Simulation summary

r2SCAN+rVV10 predicts that CoTeBr (C2/m, no. 12) has a V/N of 23.2 Å3/atom.